| crystal | symmetry | system | theory | remark | result |
|---|---|---|---|---|---|
| Pb<sub>3</sub>SnZr<sub>5</sub> | P6<sub>3</sub>/mcm | r2SCAN structure | HSE | - | ballistic-limit conductance per cross-sectional area, current crossing the (0001) plane 0.408 ×10¹⁵ S/m²; ballistic-limit conductance per cross-sectional area, current crossing the (10-10) plane 0.252 ×10¹⁵ S/m²; ballistic-limit conductance per cross-sectional area, current crossing the (11-20) plane 0.254 ×10¹⁵ S/m²; ballistic-limit conductance per cross-sectional area, current crossing the (10-11) plane 0.369 ×10¹⁵ S/m² |
| adsorbate-free Ge<sub>0.875</sub>Sn<sub>0.125</sub>(001)-(2×1) with its in-plane lattice constrained to that of Ge (−1.9%) | - | reaction BH3(g) → BH2* + H* (dissociative adsorption) at the two atoms of one dimer (bare Ge and bare Ge), 2.56 nm² cell | r²SCAN+rVV10 | one random arrangement of the alloy | d(B–Ge) at the TS (bond formed) 2.02 Å; d(H–Ge) at the TS (bond formed) 1.58 Å; TS bond length of the B–H bond that is cleaved 1.94 Å; lower bound on the imaginary frequency of the transition state 352 cm⁻¹ |
| bare Ge(100), with buckled dimers (p(2×2)) | - | - | HSE06 ΔSCF on r²SCAN+rVV10 geometries | a 3p hole stands in for the 3d one | Ge 3d5/2 core ionization energy at an interior site around 4 Å deep (from the vacuum level, calibrated to one experimental peak) 33.82 eV |
| the reaction cyclo[C(CH2CH)CH(O)CHCHCHCH]* + O* → cyclo[C(CHCH)CH(O)CHCHCHCH]* + OH* on Ru(10-11) | - | - | harmonic transition-state theory on RPBE//rev-vdW-DF2 | - | log₁₀(k<sub>1</sub>/s⁻¹), forward step, per site with θ = 1 for each adsorbed reactant, T = 200 °C -0.9; log₁₀(k<sub>1</sub>/s⁻¹), forward step, per site with θ = 1 for each adsorbed reactant, T = 300 °C 1.6; log₁₀(k<sub>1</sub>/s⁻¹), forward step, per site with θ = 1 for each adsorbed reactant, T = 400 °C 3.4; log10 of the site-normalized backward rate constant in s⁻¹ at unit coverages, 300 °C 2.2 |